First-principles data

formula & space group & system & method & remark & result \\
\hline
VCl$_4$ + Si$_2$Cl$_6$ → V(SiCl$_3$)Cl$_3$ + SiCl$_4$ (silylation, gas phase) & - & - & ωB97M-V//ωB97X-D3(BJ) & not checked against measurements & 298 K activation enthalpy for the doublet channel measured from the separated-reactant asymptote 219.3 kJ mol⁻¹ \\
m-HfO$_2$ & - & complex formed by an interstitial hydrogen atom and hafnium-site tantalum, charge +1, spin 1/2, about C1 symmetry, nucleus: Hf with 7 O at 2.04 to 2.24 Å, 3.53 Å from the atom with the most spin & HSE06 & this charge is never the stable one & Voronoi spin population of the atom 0.005 electrons; d contribution to the site's PAW-sphere spin magnetisation 0.004 electrons \\
cubic Al$_3$GaP$_4$ & No. 215 & interstitial silver atom, atomically ordered alloy & r2SCAN & - & closest silver–phosphorus distance, charge state -1 2.33 angstrom \\
C dangling bond with three Si back bonds near the interface of SiO$_2$ on 4H-SiC{0001} polar faces & - & 0.8 Å into the 4H-SiC from interface 2, the C face, (000-1), of 4H-SiC against SiO2, total charge +1, reaction: C-H → bare C + H on a nearby anion & HISS & one path at one site in one model; the products have a lower arrangement; the same calculation in HSE06 missed its lab check & E$_a$,rev 0.81 eV \\